Simulation summary

Crystal & Symmetry & Theory & Bulk modulus B [GPa] \\
\hline
Sn2Au3Ag3 & P-6m2, #187 & MACE-MPA-0 (machine-learned potential) & 75 \\